{"compound": "coherently strained Al₀.₂₅Ga₀.₇₅N on GaN(0001)", "system": "Ga atom (bonded to 3 N at 1.94 Å; 2.0 Å from the defect's centre; 1.0 Å into the Al0.25Ga0.75N from the interface at the N face (000-1) of GaN) at an N vacancy (charge +1; 1.6 Å into the Al0.25Ga0.75N from the interface at the N face (000-1) of GaN) in a stack", "method": "PBEsol ΔSCF on HSE06 geometries", "remark": "atoms' shifts narrowly missed their lab check; one small model of the interface; the alloy is an ordered stand-in; includes this model's interface dipole", "Ga 2p XPS chemical shift relative to the average binding energy inside defect-free GaN [eV]": 0.50, "ΔE_init(Ga 2p) relative to the mean binding energy inside defect-free GaN [eV]": 0.88, "contribution of final-state effects to the gallium 2p XPS peak shift from the mean position inside the GaN without the defect [eV]": -0.38}
{"compound": "amorphous In-Ga oxide (In:Ga = 1:5)", "system": "Ga atom (neighbours O at 1.81, 1.87 and 1.88 Å; H at 1.62 Å; nearest metal Ga at 3.09 Å; 1.62 Å from the defect) at an O vacancy holding two H (charge +2; as one H on metal and a hydroxyl; the missing O was bonded to 1 In and 2 Ga; nearest metals Ga at 1.8 Å, Ga at 1.9 Å, In at 2.5 Å, Ga at 3.2 Å and Ga at 3.6 Å)", "method": "r²SCAN ΔSCF", "remark": "not checked against measurements; a learned potential made the glass; without the cell's charged background, about 0.2 eV higher per unit of positive charge", "Ga 2p chemical shift in binding energy, referenced to the average of all Ga sites in the defect-free film [eV]": 0.56}
{"compound": "In-Ga-Zn oxide (amorphous, 2:3:1 metal atomic ratio)", "system": "Ga atom (with a share of the trapped electrons; neighbours O at 1.87, 1.89 and 1.90 Å; nearest metal Ga at 2.60 Å; 1.55 Å from the defect) at an O vacancy with one H 2.1 Å away (charge -1; as H on metal; the missing O was bonded to 1 In and 2 Ga; the metals nearest to the vacant site are Ga at 1.6 Å, Ga at 1.6 Å, In at 2.3 Å, Ga at 3.5 Å and Ga at 3.8 Å)", "method": "HSE06 ΔSCF on r²SCAN geometries", "remark": "not checked against measurements; a learned potential made the glass; metals trap two of the electrons, and in HSE06 such forms are almost never as stable as charge +1; without the cell's charged background, about 0.2 eV higher per unit of positive charge", "Ga 2p chemical shift in binding energy, referenced to the average of all Ga sites in the defect-free film [eV]": -0.45}
{"compound": "amorphous ternary oxide containing gallium and zinc in a mole ratio of 5 to 1", "system": "Ga atom (neighbours O at 1.88, 1.91, 1.95, 1.96 and 1.98 Å; nearest metal Ga at 2.71 Å), no defects, quench #3", "method": "HSE06 ΔSCF on r²SCAN geometries", "remark": "not checked against measurements; a learned potential made the glass", "Ga 2p chemical shift in binding energy, referenced to the average of all Ga sites in the defect-free film [eV]": -0.20}
{"compound": "In-Ga-Zn oxide (amorphous, 2:1:1 metal atomic ratio)", "system": "metal atom (of those within 4 Å) whose 1s level changes most at an O vacancy (charge +2)", "method": "r²SCAN ΔSCF", "remark": "not checked against measurements; a learned potential made the glass; without the cell's charged background, about 0.2 eV higher per unit of positive charge; most sites include a lasting rearrangement of the glass", "Ga 2p BE shift vs. the defect-free film's Ga mean (average of 5 Ga sites) [eV]": 0.39, "lowest shift in Ga 2p core-electron binding energy (ΔCEBE) among 5 gallium sites, measured from the gallium mean in the defect-free film [eV]": -0.14, "shift in Ga 2p core-electron binding energy (ΔCEBE) from the Ga average of the film without defects, maximum of 5 gallium sites [eV]": 0.94}
{"compound": "In-Ga-Zn oxide (amorphous, 3:2:1 metal atomic ratio)", "system": "Ga atom (with a share of the trapped electrons; neighbours O at 1.92, 1.95 and 2.04 Å; nearest metal In at 2.70 Å; 4.02 Å from the defect) at interstitial H (charge -1; as a hydroxyl; nearest metals Ga at 2.3 Å, In at 2.3 Å, In at 2.6 Å, In at 2.9 Å and Ga at 2.9 Å)", "method": "HSE06 ΔSCF on r²SCAN geometries", "remark": "not checked against measurements; a learned potential made the glass; it may ionize in a larger cell; metals trap two of the electrons, and in HSE06 such forms are almost never as stable as charge +1; without the cell's charged background, about 0.2 eV higher per unit of positive charge", "Ga 2p chemical shift in binding energy, referenced to the average of all Ga sites in the defect-free film [eV]": -0.85}
{"compound": "amorphous ternary oxide containing gallium and zinc in a mole ratio of 1 to 2", "system": "Ga atom (neighbours O at 1.83, 1.85, 1.86 and 2.01 Å; nearest metal Zn at 3.15 Å; 3.86 Å from the defect) at an O vacancy (charge +2; the missing O was bonded to 1 Ga and 2 Zn; nearest metals Ga at 1.9 Å, Zn at 2.6 Å, Zn at 3.0 Å, Ga at 3.0 Å and Zn at 3.6 Å)", "method": "HSE06 ΔSCF on r²SCAN geometries", "remark": "not checked against measurements; a learned potential made the glass; without the cell's charged background, about 0.2 eV higher per unit of positive charge", "Ga 2p chemical shift in binding energy, referenced to the average of all Ga sites in the defect-free film [eV]": -0.35}